First-principles data

LaZn2 (P63/mmc) by r2SCAN → colour parameter L* 88, a* -4, b* coordinate in CIELAB colour space 2, chroma C* 4
S2Ta3 (Aem2) by r2SCAN → colour parameter L* 76, a* 1, b* coordinate in CIELAB colour space 3, chroma C* 3
As4HfLa2Sc (P2/m) by r2SCAN → colour parameter L* 69, a* -2, b* coordinate in CIELAB colour space 1, chroma C* 2
TiW2Se2S4 (P3m1) by r2SCAN+rVV10 → colour parameter L* 64, a* -1, b* coordinate in CIELAB colour space -5, chroma C* 6
AlAuV2 (P4/mmm) by r2SCAN → colour parameter L* 77, a* -3, b* coordinate in CIELAB colour space -1, chroma C* 3
AlCuGaTi (Pmmm) by r2SCAN → colour parameter L* 74, a* -2, b* coordinate in CIELAB colour space 1, chroma C* 2
Ti2CrSi6 (C222) by r2SCAN → colour parameter L* 76, a* 1, b* coordinate in CIELAB colour space 2, chroma C* 2
Ga3LaMg9 (C2/m) by r2SCAN → colour parameter L* 90, a* -1, b* coordinate in CIELAB colour space 2, chroma C* 2
B4CeNi (I4/mmm) by r2SCAN → colour parameter L* 75, a* 4, b* coordinate in CIELAB colour space 3, chroma C* 5
TiCoNi2 (I4/mmm) by r2SCAN → colour parameter L* 80, a* 1, b* coordinate in CIELAB colour space -4, chroma C* 4
BiCu2Sc5 (I4/mcm) by r2SCAN → colour parameter L* 70, a* 5, b* coordinate in CIELAB colour space 6, chroma C* 8
AuO6SbTe (P-31c) by r2SCAN → colour parameter L* 44, a* -2, b* coordinate in CIELAB colour space 8, chroma C* 8
Au2Bi3Ca3 (Cmcm) by r2SCAN+rVV10 → colour parameter L* 77, a* -2, b* coordinate in CIELAB colour space 1, chroma C* 2
Rh6Si4Y (P-6m2) by r2SCAN → colour parameter L* 77, a* 2, b* coordinate in CIELAB colour space 3, chroma C* 4
Mg4InSn3 (Pmmm) by r2SCAN → colour parameter L* 91, a* -2, b* coordinate in CIELAB colour space 3, chroma C* 3
Ba3Se4Y (Cmmm) by r2SCAN+rVV10 → colour parameter L* 40, a* -2, b* coordinate in CIELAB colour space -13, chroma C* 13
Pd5Au7 (C2/m) by r2SCAN → colour parameter L* 81, a* 0.00, b* coordinate in CIELAB colour space 5, chroma C* 5
Sc2ZnIn2 (Amm2) by r2SCAN → colour parameter L* 75, a* 0.00, b* coordinate in CIELAB colour space 1, chroma C* 1
La3Mg7Pt4 (C2/m) by r2SCAN → colour parameter L* 81, a* 1, b* coordinate in CIELAB colour space 9, chroma C* 9
Heusler Co2SiV by r2SCAN → colour parameter L* 76, a* -1, b* coordinate in CIELAB colour space -11, chroma C* 11
Ga12InMg3 (P4/mmm) by r2SCAN → colour parameter L* 96, a* 0.00, b* coordinate in CIELAB colour space 0.00, chroma C* 0.00
ordered Hf0.5Ti0.5Si (Pmn21) by r2SCAN → colour parameter L* 75, a* 0.00, b* coordinate in CIELAB colour space 4, chroma C* 4
LaRh4Sn (F-43m) by r2SCAN → colour parameter L* 85, a* 2, b* coordinate in CIELAB colour space 8, chroma C* 9
MnMoTi2 (P4/mmm) by r2SCAN → colour parameter L* 80, a* 1, b* coordinate in CIELAB colour space 6, chroma C* 6